Nb2Sn in I4/mmm, tetragonal
functional: PBEsol+DMFT
largest lasting moment of a d shell in the paramagnet: 0.051 μB
largest instantaneous moment of a d shell: 1.745 μB
mass enhancement of the quasiparticles: 1.112

Sc2CoGa2 in Amm2, orthorhombic
functional: PBEsol+DMFT
largest lasting moment of a d shell in the paramagnet: 0.229 μB
largest instantaneous moment of a d shell: 1.439 μB
mass enhancement of the quasiparticles: 1.234

Y5Ti3Sb8 in R-3m
functional: PBEsol+DMFT
largest lasting moment of a d shell in the paramagnet: 0.441 μB
largest instantaneous moment of a d shell: 1.645 μB
mass enhancement of the quasiparticles: 1.323

Cu2NiSn in P4/mmm, -1.5% uniaxial strain along [110]
functional: PBEsol+DMFT
largest lasting moment of a d shell in the paramagnet: 0.050 μB
largest instantaneous moment of a d shell: 0.934 μB
mass enhancement of the quasiparticles: 1.161

Ti3Cr2N4 in C2/m, at 4 GPa
functional: PBEsol+DMFT
largest lasting moment of a d shell in the paramagnet: 0.422 μB
largest instantaneous moment of a d shell: 1.986 μB
mass enhancement of the quasiparticles: 1.447

HfV3Cd2C2 in P3m1, trigonal
functional: PBEsol+DMFT
largest lasting moment of a d shell in the paramagnet: 0.301 μB
largest instantaneous moment of a d shell: 1.841 μB
mass enhancement of the quasiparticles: 1.225

Lu2Mo2C3 in C2/m, monoclinic, -1.5% biaxial strain in the (001) plane
functional: PBEsol+DMFT
largest lasting moment of a d shell in the paramagnet: 0.049 μB
largest instantaneous moment of a d shell: 1.717 μB
mass enhancement of the quasiparticles: 1.047

C4Cl3CoO4Ge in R3, rhombohedral, on the lattice of C4Cl3CoO4Si
functional: PBEsol+DMFT
largest lasting moment of a d shell in the paramagnet: 0.032 μB
largest instantaneous moment of a d shell: 1.281 μB

MnNi10 in C2/m, monoclinic
functional: PBEsol+DMFT
largest lasting moment of a d shell in the paramagnet: 3.364 μB
largest instantaneous moment of a d shell: 3.567 μB

Co12Cu3Pd in P-6m2, hexagonal
functional: PBEsol+DMFT
largest lasting moment of a d shell in the paramagnet: 0.833 μB
largest instantaneous moment of a d shell: 1.624 μB
mass enhancement of the quasiparticles: 2.179

WVO4 in I41md, tetragonal, +1.5% uniaxial strain along [100]
functional: PBEsol+DMFT
largest lasting moment of a d shell in the paramagnet: 0.638 μB
largest instantaneous moment of a d shell: 1.667 μB
mass enhancement of the quasiparticles: 1.514

Na2VS2F in C2/m, monoclinic, +2.25% shear strain between [010] and [100]
functional: PBEsol+DMFT
largest lasting moment of a d shell in the paramagnet: 1.713 μB
largest instantaneous moment of a d shell: 2.299 μB
mass enhancement of the quasiparticles: 3.218

Ta2RuPt in Cmmm, -0.8% uniaxial strain along [001]
functional: PBEsol+DMFT
largest lasting moment of a d shell in the paramagnet: 0.000 μB
largest instantaneous moment of a d shell: 1.486 μB
mass enhancement of the quasiparticles: 1.026

Pt3NiS8 in R-3m, +0.8% biaxial strain in the (10-10) plane
functional: PBEsol+DMFT
largest lasting moment of a d shell in the paramagnet: 0.015 μB
largest instantaneous moment of a d shell: 1.107 μB

Ti5Si in R32, at 5 GPa
functional: PBEsol+DMFT
largest lasting moment of a d shell in the paramagnet: 0.165 μB
largest instantaneous moment of a d shell: 1.665 μB
mass enhancement of the quasiparticles: 1.191

ZrMoS2Te2 in P3m1
functional: PBEsol+DMFT
largest lasting moment of a d shell in the paramagnet: 0.000 μB
largest instantaneous moment of a d shell: 1.801 μB
mass enhancement of the quasiparticles: 1.015

VS2H in R3m, rhombohedral
functional: PBEsol+DMFT
largest lasting moment of a d shell in the paramagnet: 0.070 μB
largest instantaneous moment of a d shell: 1.722 μB

TiSe2 in Pa-3, cubic
functional: PBEsol+DMFT
largest lasting moment of a d shell in the paramagnet: 0.199 μB
largest instantaneous moment of a d shell: 1.488 μB
mass enhancement of the quasiparticles: 1.242

TiMnFePt in Pmmm, -2.4% uniaxial strain along [001]
functional: PBEsol+DMFT
largest lasting moment of a d shell in the paramagnet: 2.961 μB
largest instantaneous moment of a d shell: 3.265 μB

Fe5RhPt2 in I4/mmm, tetragonal, +2% biaxial strain in the (001) plane, other dimensions held
functional: PBEsol+DMFT
largest lasting moment of a d shell in the paramagnet: 2.398 μB
largest instantaneous moment of a d shell: 2.700 μB

LaNiGaSi in Cmcm, orthorhombic
functional: PBEsol+DMFT
largest lasting moment of a d shell in the paramagnet: 0.042 μB
largest instantaneous moment of a d shell: 1.004 μB
mass enhancement of the quasiparticles: 1.066

MnPd2 in Cmcm, orthorhombic, on the lattice of MnFe2
functional: PBEsol+DMFT
largest lasting moment of a d shell in the paramagnet: 2.326 μB
largest instantaneous moment of a d shell: 2.854 μB

TiIr2Ga in I4/mmm, tetragonal, -3% uniaxial strain along [001]
functional: PBEsol+DMFT
largest lasting moment of a d shell in the paramagnet: 0.000 μB
largest instantaneous moment of a d shell: 1.500 μB
mass enhancement of the quasiparticles: 1.042

La2Mn3ZnSi4 in P-4m2, tetragonal
functional: PBEsol+DMFT
largest lasting moment of a d shell in the paramagnet: 2.801 μB
largest instantaneous moment of a d shell: 3.110 μB